DFT results

* gaseous SiHEt, name: ethylhydridosilicon: ωB97M-V//ωB97X-D3(BJ) change in the cation's energy on relaxing from the neutral's geometry -0.41 eV
* arsenic-doped Si3Ge (P-4m2) containing 7.5×10²⁰ cm⁻³ of substitutional As_Si (2.08% of that sublattice), ordered alloy, periodic array of neutral dopants, site beside 2 Si and 2 Ge, at the undoped r2SCAN lattice, site symmetry mm2, no spin-orbit coupling: TASK on r2SCAN geometries (remark: the same calculation in HSE06 missed its lab check; another form is close in energy, and other methods may prefer it) optical effective mass along c (undoped host with as many electrons in rigid bands) 0.404 m_e, optical effective mass perpendicular to c (undoped host with as many electrons in rigid bands) 0.450 m_e
* bare Mo(110), imidazole adsorbed, 1.12 nm² cell: transition-state theory on optB88-vdW//r2SCAN+rVV10 (remark: not checked against measurements) Arrhenius activation energy of molecular desorption (250 °C) 2.15 eV, log10 of the rate constant of molecular desorption in s⁻¹ (150 °C) -7.1, log10 of the rate constant of molecular desorption in s⁻¹ (250 °C) -2.1, log10 of the rate constant of molecular desorption in s⁻¹ (350 °C) 1.2, log10 of the rate constant of molecular desorption in s⁻¹ (450 °C) 3.5
* clean ruthenium (0001) surface, (cyclopentadienyl)tris(dimethylamido)hafnium adsorbed on a full inhibitor layer of butanethiol (bound by BuSH → C4H9S* + ½ H2; 5.7 per nm²), less one molecule per cell,, 1.57 nm² cell, gas at 10 Pa: transition-state theory on optB88-vdW//r2SCAN+rVV10 (remark: not checked against measurements; with estimated vibrations) log10 of the equilibrium fractional coverage by the intact molecule, ignoring reactions (250 °C) -7.2
* clean a-InGaZnO4 slab, C atom (in CH3Al; bonded to 3 H and Al) of the adsorbed product of the step AlMe2* → AlMe* + Me* (earlier: AlMe3 monomer dissociates at its bond to Me), coverage 0.86 per nm²: r2SCAN ΔSCF on r2SCAN+rVV10 geometries (remark: its lab check passed, but had no case like this; one small patch, and a learned potential made the glass; the product may have lower forms) core-level C 1s binding energy (from the vacuum level of the adsorbate-free surface, calibrated to one measured line) 289.49 eV
* oxygen vacancy near the a-Al2O3/a-SiO2 interface, 0.1 Å into the amorphous SiO2 from interface 2, at a site bonded to 1 Al + 1 Si, Fermi level at the VBM of amorphous Al2O3, against O2 molecules: r2SCAN (remark: one site in one model; not converged with the cell's size; not checked against measurements) formation energy (charge 0) 5.53 eV
* fluorinated β-Ga2O3(010), with 11.6 F per nm², ligand transfer F* + SiHCl(CH3)2 → Cl* + SiHF(CH3)2, which hands Cl to a top Ga atom (originally bonded to 3 F and 2 O), 1.37 nm² cell: transition-state theory on HSE06-D3(BJ)//r2SCAN+rVV10 (remark: r2SCAN+rVV10 missed its lab check on barriers; the surface is metastable, as it has a lower form) log10 of the rate of crossing the barrier in s⁻¹ (from the gas at 1 Torr, per free site, 150 °C) 3.5, log10 of the rate of crossing the barrier in s⁻¹ (from the gas at 1 Torr, per free site, 250 °C) 2.8, log10 of the rate of crossing the barrier in s⁻¹ (from the gas at 1 Torr, per free site, 350 °C) 2.3, log10 of the rate constant of crossing the barrier in s⁻¹ (from the adsorbed state, 150 °C) 4.0, log10 of the rate constant of crossing the barrier in s⁻¹ (from the adsorbed state, 250 °C) 5.4, log10 of the rate constant of crossing the barrier in s⁻¹ (from the adsorbed state, 350 °C) 6.4
* N-doped amorphous In-Ga-O (one N_O, In:Ga = 1:5), charge 0, with N bonded to Ga at 1.87 Å, Ga at 1.89 Å, In at 2.16 Å: r2SCAN (remark: a learned potential made the glass) Bader charge of that N -1.14 e
* pristine RuAl (110) facet, F atom (bonded to Al and Ru of the surface) of reacted ClF3 (split into Cl (on Al and Ru), F (on Al and Ru) and 2 × F (on Al)), coverage 1.00 per nm²: r2SCAN ΔSCF on r2SCAN+rVV10 geometries (remark: its lab check passed, but had no case like this; other products may be lower) core-level F 1s binding energy (from the Fermi level, calibrated to one measured line) 684.19 eV
* an isolated pair of neutral P and Sn atoms, lowest electronic state found, spin-unrestricted: scalar-relativistic r2SCAN expectation value of S² (1.2 Å apart) 0.76, expectation value of S² (1.3 Å apart) 0.76, expectation value of S² (1.4 Å apart) 0.76, expectation value of S² (1.5 Å apart) 0.76, expectation value of S² (1.6 Å apart) 0.76, expectation value of S² (1.8 Å apart) 0.76
* amorphous SiO2 with 4.1 OH groups/nm², surface Si atom (bonded to 3 O, and to O of the adsorbate; 1.8 Å below the adsorbate-free surface's top heavy atom) beside the adsorbed product of the step OH* + MeSO3H → O3SMe* + H2O, coverage 0.69 per nm²: r2SCAN on r2SCAN+rVV10 geometries (remark: one small patch, and a learned potential made the glass; the surface is metastable, as it has a lower form; the product may have lower forms) Bader charge of Si (ground state) 3.23 e, Bader charge of Si (with the core hole, counting its charge) 3.49 e
* Ti adsorbed on free-standing monolayer 1T-HfS2: r2SCAN+rVV10 + spin-orbit coupling (remark: depends on the cell's size; such values missed their lab check) transition level above valence band (0/-1) 1.57 eV, transition level below conduction band (0/-1) 0.00 eV, transition level relative to the vacuum level (0/-1) -5.08 eV
* oxygen vacancy in amorphous In–Ga–Zn–O (In:Ga:Zn = 1:2:1), mean over 3 sites with 2 In + 1 Ga around the O site: HSE06 (remark: a learned potential made the glass; not checked against measurements) lowest single-hop barrier (charge +2, the vacancy moves) 0.44 eV
* rhombohedral Ni3Mg2P (R-3m), (10-10) top surface, current in that plane and perpendicular to [-12-10], single crystal with fully diffuse surfaces: r2SCAN + a Boltzmann size-effect model (remark: not checked against measurements; its bulk resistivity comes from a calculation that missed its lab check) thin-film resistivity at 295 K (5 nm thick) 14.1 μΩ cm, thin-film resistivity at 295 K (10 nm thick) 11.6 μΩ cm, thin-film resistivity at 295 K (20 nm thick) 10.5 μΩ cm
* adsorbate-free Cu(111), N atom (bonded to 2 N, and to Cu of the surface) of intact adsorbed benzotriazole, coverage 1.14 per nm²: RPBE ΔSCF on r2SCAN+rVV10 geometries (remark: its lab check passed, but had no case like this) core-level N 1s binding energy (from the Fermi level, calibrated to one measured line) 399.97 eV
* AlCl3 adsorbed on Al/Ni-terminated NiAl(110) precovered with 12.8 Al per nm², 0.94 nm² cell: RPBE//rev-vdW-DF2 (remark: the same calculation in rev-vdW-DF2 missed its lab check on clean surfaces) adsorption energy (negative if bound) -0.95 eV, change in adsorption energy from the clean surface (positive if weaker) -0.17 eV
* reaction Ir(EtCp)(cod)* → Ir(cod)* + (EtCp)* on Ir(111), cod: 1,5-cyclooctadiene: harmonic transition-state theory on r2SCAN+rVV10//rev-vdW-DF2 (remark: the same calculation in rev-vdW-DF2 missed its lab check on barriers; the saddle is mainly another motion than the bond's breaking) log10 of the forward rate constant in s⁻¹ (200 °C) 4.9, log10 of the forward rate constant in s⁻¹ (300 °C) 6.4, log10 of the forward rate constant in s⁻¹ (400 °C) 7.4, log10 of the backward rate constant in s⁻¹ (300 °C, per site at unit coverages) -21.6, log10 of the reaction probability per collision from the gas (300 °C) 0.0
* θ-TaN(0001) with a full layer of NH in the next N sites and adsorbed PH3, coverage 1.12 per nm², intact: r2SCAN+rVV10 (remark: an idealized termination) net Bader charge on the adsorbate 0.00 e, work function change on adsorption 0.00 eV
* gas-phase electron-impact dissociative ionization e + TaCl2(OH) → TaCl2⁺ + OH + 2e: r2SCAN-D4//ωB97X-D3(BJ) (remark: not checked against measurements; a ground state's spin is unsure) thermochemical threshold energy at 0 K 13.08 eV
* β-Si3N4(0001) surface with 6.0 NH2 and 6.0 NH groups per nm², O atom (in a molecule with no bond to the surface; bonded to C; accepting an H bond from N) of intact adsorbed acetic acid, coverage 0.67 per nm²: PBEsol ΔSCF on r2SCAN+rVV10 geometries (remark: its lab check passed, but had no case like this) core-level O 1s binding energy (from the vacuum level of the adsorbate-free surface, calibrated to one measured line) 535.88 eV
* monoclinic HfO2(-111) hydroxylated to 2.3 bridged and 2.3 terminal OH groups/nm², C atom (bonded to O and Ru; one of 3 alike) of intact adsorbed tricarbonyl(2,3-dimethylbutadiene)ruthenium, coverage 0.76 per nm²: HSE06 ΔSCF on r2SCAN+rVV10 geometries (remark: not checked against measurements; less sure, as electrons probably drifted into a level that the hole pulls down) core-level C 1s binding-energy shift (relative to C bonded to O and Ru in gaseous Ru(dmbd)(CO)3) 0.00 eV
* adsorbate-free Co(0001), Cl atom (bonded to 3 Co of the surface; one of 2 alike) of the adsorbed product of the step MoCl4* → MoCl3* + Cl* (earlier: MoCl5 dissociates at its bond to Cl), coverage 1.19 per nm²: r2SCAN on r2SCAN+rVV10 geometries (remark: the product may have lower forms) Bader charge of Cl (ground state) -0.52 e, Bader charge of Cl (with the core hole, counting its charge) -0.03 e, adsorbate's gain of Bader electrons with the core hole (which overstates the charge transfer) 0.63
* H2O on Al-terminated γ-TiAl(110): r2SCAN+rVV10//rev-vdW-DF2 (remark: the same calculation in rev-vdW-DF2 missed its lab check; the slab's lower magnetic state isn't used) adsorption energy (negative if bound) -0.64 eV
* one Y atom on free-standing monolayer 1H-MoSe2 with one Mo vacancy: r2SCAN+rVV10 (remark: not checked against measurements; leaving the opening costs more) barrier to pass through the sheet from its deepest site 4.06 eV
* Si–C bond-breaking reaction in NH3-assisted aqueous hydrolysis of a low-k organosilicate, modeled by the SiF3-CH3 cluster, 3 further explicit waters, etchant at 1 mol/L, an alternative to the lowest path found, associative path: r2SCAN-D4/SMD//B3LYP-D4 (remark: this method missed its lab check) Gibbs energy barrier at 25 °C (largest rise from the reactants or any minimum reached first) 129.3 kJ/mol
* clean Si(001)-2x1, rebonded SB-stepped, reaction SiH4(g) → SiH3* + H* (dissociative adsorption) at two neighbouring rebonded atoms at a step's foot (bare Si and bare Si), 4.73 nm² cell: r2SCAN+rVV10 (remark: not checked against measurements; the steps were kept buckled, though a level form with spins is lower in some methods) adsorption energy before reaction (negative if bound) -0.44 eV
* fluorinated wz-ZnO(10-10) (11.9 F/nm²) with adsorbed CF2, coverage 0.75 per nm², intact: r2SCAN+rVV10 (remark: not checked against measurements; the surface is metastable, as it has a lower form; at best metastable, as a reacted form is lower in r2SCAN+rVV10; a bond of the surface opens) adsorption energy (negative if bound) -2.00 eV
* Sc-doped wurtzite GaN with Sc on 16.7% of cation sites, filling adjacent (0001) planes one after another, stress-free, Ga40Sc8N48 cell: r2SCAN+rVV10 (remark: not checked against measurements) static permittivity perpendicular to c (at fixed strain) 10.30, static permittivity along c (at fixed strain) 11.14
* cubic ZnTe (F-43m), Ta in an interstitial position: HSE06 (remark: a lower state may be missing; this method missed its lab check) highest stable charge 2 e, lowest stable charge 0.00 e
* single hydrogen atom at an oxygen vacancy site in amorphous In-Ga-Zn oxide, cation ratio In:Ga:Zn = 1:3:2: r2SCAN (remark: a learned potential made the glass; not checked against measurements) standard deviation over sites of the reaction energy per H of filling the vacancy from H2 gas (charge 0 when empty and +1 when filled, Fermi level at the conduction band minimum) 0.47 eV, standard deviation over sites of the reaction energy per H of filling the vacancy from H2 gas (charge +2 when empty and +1 when filled, Fermi level at the conduction band minimum) 0.58 eV
* ferroelectric Pca2_1 Hf0.5Zr0.5O2(111) film sandwiched between Ru(0001) electrodes under short-circuit conditions, 6 cation planes thick, ordered alloy, hcp Ru strained to fit the film, abrupt single-domain model, polarization counted from cubic fluorite, with 1/2 F added for each outermost cation at its top interface, polarized away from the top interface: TASK on r2SCAN+rVV10 geometries (remark: not checked against measurements) shift of the top interface's electron barrier from the stoichiometric interface's -0.15 eV
* Ga-Zn-O in the amorphous phase (Ga:Zn at. ratio 1:5), O atom (bonded to 4 Zn; 2.81 Å from the defect) at an O vacancy holding one H (charge +1; as H on metal; the missing O was bonded to 4 Zn; nearest metals Zn at 1.7 Å, Zn at 2.1 Å, Zn at 2.7 Å, Zn at 2.7 Å and Ga at 3.2 Å): LAK on r2SCAN geometries (remark: such values missed their lab check; a learned potential made the glass) quadrupole coupling C_Q of ¹⁷O 4.55 MHz